Calculated properties

DFT (r2SCAN) predicts that Cr₅InS₈ in C2/m has a maximum atom-resolved spin moment of 3.026 μ_B. WC predicts that FeYKCl₆ in P312 has a maximum atom-resolved spin moment of 3.589 μ_B.